First-principles data

r²SCAN gives a NiAsSe(001) slab [P2₁3, No. 198] (8.8-Å-thick slab) an E_vac − EF of 4.94 eV.
PBE predicts that the (112̄0) surface plane of titanium tungsten carbide TiWC [P3m1, No. 156] (7.5-Å-thick slab) has an E_vac − EF of 3.65 eV.
PBEsol predicts that PbAs₂O₆ [P3̄1m, No. 162] has a single-crystal elastic constant C44 of 46.01 GPa, a largest normal-mode wavenumber at the simulation cell's Brillouin-zone center of 712.8 1/cm, a νH of 0.296, a longitudinal wave velocity of the polycrystalline aggregate of 5.567 km s⁻¹, a polycrystalline transverse sound velocity of 2.994 km s⁻¹ and a θD from elastic constants of 425.7 K.
r²SCAN+rVV10 gives the (100) surface of AuTlSe2 [I-4m2] (5.5 Å film) an electronic density of states near the Fermi level (within about 0.2 eV) of 0.711 states/eV per atom.
PBE predicts that the point defect Te_Se in GeSiS₂Se₂ [P1, No. 1] (1 out of 12) has a lattice constant a of 5.770 Å, a cell length b of 6.044 Å, a c-axis length of 6.193 Å, an average distance from the dopant site to its 2 nearest neighbors of 2.546 Å and a ΔV_atom/V_atom of 1.367 %.
PET-MAD-S 1.6 (machine-learned potential) gives the (010) surface plane of aluminum gallium phosphide Al₃GaP₄ [Cm, No. 8] (9.6-Å-thick slab) an E_surf of 0.89 J/m².
revPBE gives a CoSbS(001) slab [P2₁3, No. 198] (5.8-Å-thick slab) (remark: doubtful: it includes the strain energy of another functional's geometry) an E_surf of 0.85 J/m².
GW (G0W0@PBE) predicts that Ti2GeO6 [C222] has a theoretical bandgap energy of 6.30 eV.
HSE06 predicts that the magnesium cadmium zinc telluride MgCd₂ZnTe₄ [Amm2, No. 38] has a theoretical largest energy gap near the Fermi level of 1.855 eV and a theoretical E_LUMO − E_HOMO of 1.855 eV.
LDA gives the (100) surface plane of indium gallium telluride InGaTe₅ [I4̄, No. 82] (7.9-Å-thick slab) a conduction band minimum below the vacuum level of 4.36 eV.
MACE-MPA-0 (machine-learned potential) gives an intermetallic Fe₃Co(010) slab [Cmmm, No. 65] (5.9-Å-thick slab) an E_surf of 2.42 J/m².
HSE06@PBE predicts that a GaAgSSe(010) slab [Cc, No. 9] (12.3-Å-thick slab) has an ionization energy of 6.48 eV.
PBE+D3(BJ) gives a two-dimensional crystal of gold iodide AuI [P4₂/ncm, No. 138] (layer count 2) an ionization energy of 4.85 eV.
MACE-MPA-0 (machine-learned potential) predicts that an intermetallic KIn₄(100) slab [I4/mmm, No. 139] (7.4-Å-thick slab) has an E_surf of 0.38 J/m².
PBEsol predicts that a (101̄0)-cut slab of gallium antimonide GaSb (approximately 8 Å thick, with As on the outermost Sb sites) has an ionization energy of 5.11 eV.
SevenNet-0 (machine-learned potential) predicts that the scandium bismuth iron oxide ScBi₂FeO₆ [R3, No. 146] (remark: not the ground state) has a bulk modulus B0 of 79 GPa.
PET-MAD-S 1.6 (machine-learned potential) predicts that a Ti₂CN(112̄0) slab [R3̄m, No. 166] (6.0-Å-thick slab) has an E_surf of 3.44 J/m².
PBE gives SrCaTiSnO6 [Pmmm] a theoretical bandgap energy of 2.79 eV.
PBE gives a MoGeSi(100) slab [I4mm, No. 107] (4.9-Å-thick slab) an E_surf of 2.10 J/m².
PET-OMat-S (machine-learned potential) gives the tungsten molybdenum nitride WMoN₂ [I4mm, No. 107] a bulk modulus B0 of 227 GPa.
PBEsol gives the (11-20) surface of Hg2STe [R3m] (6.6 Å film) an E_surf of 0.17 J/m².
HSE06 gives a CuBiSeO(100) slab [P4/nmm, No. 129] (7.7-Å-thick slab) a theoretical bandgap energy of 1.29 eV. In experiments on bulk CuBiSeO (ZrSiCuAs type, P4/nmm), the band gap is 0.8 eV (approximate).
PBE predicts that the neutral point defect V_Ge in NiCo₃GeSi₃ [R3, No. 146] (32 atoms per supercell) has an electronic density of states near the Fermi level (within about 0.4 eV) of 0.390 states/eV per atom.
RPBE predicts that the point defect N_O in rhombohedral perovskite AlLaO₃ (N doping level: 16.7%) has a total magnetization of the cell of 1 μB and a largest single-site spin moment (m_max) of 0.614 μB.
Stillinger-Weber (force field) predicts that the (110) surface of zinc-blende GaN [F-43m] (6.3 Å film) has an E_surf of 2.42 J/m².
PET-OMat-S (machine-learned potential) gives an intermetallic W₅Mo(010) slab [Cmmm, No. 65] (4.5-Å-thick slab) an E_surf of 2.96 J/m².
PBEsol+U predicts that spinel CdCr2Se4 [Fd-3m] has a net spin moment of 0.86 μB per atom. As measured, CdCr2Se4 (Fd-3m) has a saturation moment per atom of 0.771 μB (spinel, 4 K).
PBE gives Mn2Fe3Co3 [R-3m] (remark: doubtful: it includes the strain energy of another functional's geometry) an energy relative to the composition-weighted average of MnFe₃ and MnCo₃ in their R3̄m forms of -49.57 meV atom⁻¹.
PBEsol predicts that a sheet of CrBr3 has a largest single-site spin moment (m_max) of 2.742 μB.
revPBE gives a Hf₄CN₃(112̄0) slab [R3̄m, No. 166] (6.4-Å-thick slab) an E_vac − EF of 2.84 eV.
rSCAN predicts that TeS2 [C2] (remark: doubtful: it includes the strain energy of another functional's geometry) has a formation enthalpy of 0.08 eV atom⁻¹.
vdW-DF-cx predicts that the neutral point defect V_C (next to 1 Si) in Pt₂Si₃C₃Sn₂ [P3m1, No. 156] (40 atoms per supercell) has an electronic density of states near the Fermi level (within about 0.4 eV) of 0.233 states/eV per atom.